DFT results

According to ωB97M-V//ωB97X-D3(BJ), gaseous Ni(allyl)2 (name: bis(allyl)nickel) has a cation relaxation energy (E_relaxed − E_neutral geometry) of -0.06 eV.
At the ωB97M-V//ωB97X-D3(BJ) level, gaseous As(NH2) (name: amidoarsenic) (remark: a ground state's spin is unsure) shows a cation relaxation energy (E_relaxed − E_neutral geometry) of -0.35 eV and an energy of the optimised anion relative to the vertically formed anion of -0.05 eV.
At the ωB97M-V//ωB97X-D3(BJ) level, gaseous AsHBr (name: bromohydridoarsenic) shows a cation relaxation energy (E_relaxed − E_neutral geometry) of -0.11 eV and an energy of the optimised anion relative to the vertically formed anion of -0.12 eV.
At the ωB97M-V//ωB97X-D3(BJ) level, gaseous InH2Ph (name: dihydrido(phenyl)indium) shows a cation relaxation energy (E_relaxed − E_neutral geometry) of -0.53 eV and an energy of the optimised anion relative to the vertically formed anion of -0.26 eV.
At the ωB97M-V//ωB97X-D3(BJ) level, gaseous SiH2(OSiMe3) (name: dihydrido(trimethylsiloxo)silicon) shows a cation relaxation energy (E_relaxed − E_neutral geometry) of -1.22 eV and an energy of the optimised anion relative to the vertically formed anion of -0.73 eV.
At the ωB97M-V//ωB97X-D3(BJ) level, gaseous GeMeCl3 (name: trichloro(methyl)germane) shows a cation relaxation energy (E_relaxed − E_neutral geometry) of -0.68 eV.
At the ωB97M-V//ωB97X-D3(BJ) level, gaseous ReO2F2 (name: difluorodioxorhenium) shows a cation relaxation energy (E_relaxed − E_neutral geometry) of -0.92 eV and an energy of the optimised anion relative to the vertically formed anion of -0.56 eV.
At the ωB97M-V//ωB97X-D3(BJ) level, gaseous Ru(allyl)Br(CO)2 (name: (allyl)bromodicarbonylruthenium) shows a cation relaxation energy (E_relaxed − E_neutral geometry) of -0.35 eV and an energy of the optimised anion relative to the vertically formed anion of -0.56 eV.
At the ωB97M-V//ωB97X-D3(BJ) level, gaseous Hf(NMe2)3(OMe) (name: tris(dimethylamido)(methoxo)hafnium) shows a cation relaxation energy (E_relaxed − E_neutral geometry) of -0.77 eV.
At the ωB97M-V//ωB97X-D3(BJ) level, gaseous AlH2(OH2) (name: aquadihydridoaluminium) shows a cation relaxation energy (E_relaxed − E_neutral geometry) of -1.18 eV.
According to ωB97M-V//ωB97X-D3(BJ), gaseous Pd(hfac) (name: (hexafluoroacetylacetonato)palladium) (remark: spin-contaminated) has a cation relaxation energy (E_relaxed − E_neutral geometry) of -0.51 eV.
At the ωB97M-V//ωB97X-D3(BJ) level, gaseous RuCl(CO) (name: carbonylchlororuthenium) (remark: a ground state's spin is unsure) shows a cation relaxation energy (E_relaxed − E_neutral geometry) of -0.99 eV and an energy of the optimised anion relative to the vertically formed anion of -0.18 eV.